DFT results

Hf4TiS10 (space group C2/m), atomically thin sheet, 1 layer; PBE+D3(BJ); electron effective mass: 0.56 m_0